Simulation summary

We ran r2SCAN+rVV10 on KCeFeSe₃ in Cmcm and found that its first-neighbor distance r(Fe–Se) is 2.44 angstrom, its first-neighbor distance r(Ce–Se) is 2.93 angstrom and its first-neighbor distance r(K–Se) is 3.31 angstrom.